BaAl2HfO6 (#123) | DFT (PBEsol) | lowest optical phonon at the zone centre (negative if imaginary) -219.0 cm⁻¹